Simulation summary

DFT-r2SCAN predicts that a (110) slab of tetragonal ThNiSi (thorium nickel silicide) (space group I41md) (10.0 Å thick film) has a mean nearest-neighbour (NN) spacing of 2.498 Å, a film thickness measured between the outermost atomic centers of 8.492 Å and a minimum distance between any two atoms of 2.256 Å. DFT-r2SCAN predicts that a (110) slab of monoclinic Hf6N5 (hafnium nitride) (space group C2/m) (9.1 Å thick film) has a mean nearest-neighbour (NN) spacing of 2.156 Å, a film thickness measured between the outermost atomic centers of 8.145 Å and a minimum distance between any two atoms of 2.074 Å. DFT-PBEsol gives a (311) film of AuAl2 (about 13 Å thick, with Sn for the outermost Al) a mean nearest-neighbour (NN) spacing of 2.582 Å, a vertical height h between the lowest and highest atoms of 12.27 Å and a minimum distance d_min from a substitution site to any atom in the rest of the slab of 2.761 Å. DFT-r2SCAN predicts that a (110) slab of tetragonal Mg4La5Al intermetallic (space group P4/mmm) (5.5 Å thick film) has a mean nearest-neighbour (NN) spacing of 3.270 Å, a film thickness measured between the outermost atomic centers of 3.426 Å and a minimum distance between any two atoms of 3.213 Å. DFT-r2SCAN gives a (11-20) slab of rhombohedral PtFeO2 (platinum iron oxide) (space group R-3m) (4.2 Å thick film) a mean nearest-neighbour (NN) spacing of 1.928 Å, a film thickness measured between the outermost atomic centers of 2.869 Å and a minimum distance between any two atoms of 1.882 Å. DFT-r2SCAN gives a (100) slab of monoclinic MoRu intermetallic (space group C2) (7.0 Å thick film) a mean nearest-neighbour (NN) spacing of 2.514 Å, a film thickness measured between the outermost atomic centers of 5.642 Å and a minimum distance between any two atoms of 2.486 Å. DFT-r2SCAN gives a (10-10) slab of ReB2-type WB2 (space group P63/mmc) (10.1 Å thick film) a mean nearest-neighbour (NN) spacing of 1.902 Å, a film thickness measured between the outermost atomic centers of 8.017 Å and a minimum distance between any two atoms of 1.667 Å. DFT-r2SCAN gives a (100) slab of orthorhombic KNOF2 (space group Pnma) (13.8 Å thick film) a mean nearest-neighbour (NN) spacing of 1.731 Å, a film thickness measured between the outermost atomic centers of 13.48 Å and a minimum distance between any two atoms of 1.129 Å.